DFT results

| crystal | system | theory | remark | absolute energy difference between the two domains [eV] |
|---|---|---|---|---|
| Y on the Hf sublattice paired with a missing O atom at the 180° ferroelectric domain wall on (010) in polar orthorhombic (Pca2₁) HfO2 | tetragonal distortion in antiphase across a Pbca-like boundary, polar layers not offset, net charge +1, pair at nonpolar parent coordinates (0, 0, 0) and (-0.25, -0.25, 0.25), O site of coordination number 3, 53 Å² of boundary per pair | HSE06 on r2SCAN+rVV10 geometries | not checked against measurements; uncorrected for its images' field, which can attract the wall; the defect changes its form as the wall passes | 0.001 |
| V_O point defect at the 180° DW on (100) in o-HfO2 (Pca2_1) | with the tetragonal pattern reversed and the polar layers in register, charge 0, defect at (0.25, 0.75, 0.25) of the non-polar parent's cell, 3-fold O site, one defect per 51 Å² of wall | r2SCAN on r2SCAN+rVV10 geometries | not checked against measurements | 0.000 |
| Y substituting for Hf at the 180° domain wall on (010) in ferroelectric orthorhombic (Pca2_1) Hf0.5Zr0.5O2 | cation-ordered (planes alternating along c), tetragonal pattern and polar-layer alignment preserved, q = -1 defect at (0, 0, 0) referred to the nonpolar parent cell, 53 Å² of boundary per defect | r2SCAN+rVV10 | not checked against measurements; uncorrected for its images' field, which can attract the wall | 0.000 |
| Si in place of Hf at the head-to-tail 90° domain wall on (011) in polar orthorhombic (Pca21) Hf0.5Zr0.5O2 | a twin that exchanges b and c, by the operation (a,c,b), cations ordered in planes that alternate along a, charge 0, defect at (0, 0, 0) of the non-polar parent's cell, one defect per 75 Å² of wall | PBEsol on r2SCAN+rVV10 geometries | not checked against measurements | 0.000 |
| Al substituting for Hf at the 180° domain wall on (100) in ferroelectric orthorhombic (Pca2_1) Hf0.5Zr0.5O2 | cation-ordered (planes alternating along c), tetragonal pattern and polar-layer alignment preserved, q = -1 defect at (0, 0, 0) referred to the nonpolar parent cell, 51 Å² of boundary per defect | PBEsol on r2SCAN+rVV10 geometries | not checked against measurements; the two domains differ here, though by symmetry they shouldn't; uncorrected for its images' field, which can attract the wall | 0.030 |
| La in place of Hf paired with a vacancy of O at the 180° domain wall on (010) in polar orthorhombic (Pca21) HfO2 | with the tetragonal pattern kept and the polar layers in register, charge +1, defect at (0, 0, 0) and (-0.25, -0.25, -0.25) of the non-polar parent's cell, 3-fold O site, one defect per 53 Å² of wall | r2SCAN+rVV10 | not checked against measurements; the defect's form is only metastable; uncorrected for its images' field, which can attract the wall; the defect changes its form as the wall passes | 0.336 |
| Al on the Hf sublattice paired with a missing O atom at the 180° ferroelectric domain wall on (100) in polar orthorhombic (Pca2₁) HfO2 | X_2^- mode keeps its sign across the DW, polar layers unshifted, q = +1, pair at (0, 0, 0) and (0.25, -0.25, 0.25) in the nonpolar reference cell, O_3c site, 1 pair/51 Å² of DW | HSE06 on r2SCAN+rVV10 geometries | not checked against measurements; uncorrected for its images' field, which can attract the wall | 0.668 |
| interstitial O at the 180° domain wall on (010) in polar orthorhombic (Pca21) Hf0.5Zr0.5O2 | Pbca-like wall with tetragonal mode reversed and polar layers in registry, layered cation order along c, q = -2, defect at (0.5, 0, 1) in the nonpolar parent cell, one defect per 53 Å² of wall | PBEsol on r2SCAN+rVV10 geometries | not checked against measurements; the defect partly reverses its neighbours; the defect changes its form as the wall passes; uncorrected for its images' field, which can attract the wall | 0.000 |